{"compound": "Ruddlesden-Popper Sr2TiO4 with 2 Pb for Sr in 4 formula units", "system": "lowest arrangement found, stress-free, space group P-1, the ideal Ruddlesden-Popper cell's axes a ≤ b, single domain at 0 K and fixed strain", "method": "r2SCAN+rVV10 with PBEsol's Born charges and ε∞", "remark": "this method missed its lab check", "mean static permittivity": 49.4, "static permittivity along a": 79.3, "static permittivity along b": 43.7, "static permittivity along c": 25.1}
{"compound": "polar orthorhombic (Pca21) HfO2 with Y on 6.25% of the cation sites and compensating vacancies on 1.56% of the O sites", "system": "(001) film at -1% biaxial strain, one quasi-random Hf30Y2O63 cell", "method": "PBEsol", "remark": "not checked against measurements", "mean static permittivity (at fixed strain)": 21.5, "static permittivity normal to the film (at fixed strain)": 22.5, "mean optical permittivity": 5.07, "static permittivity along the long axis a (at fixed strain)": 19.1, "static permittivity along b (at fixed strain)": 22.9, "static permittivity along the polar axis c (at fixed strain)": 22.5}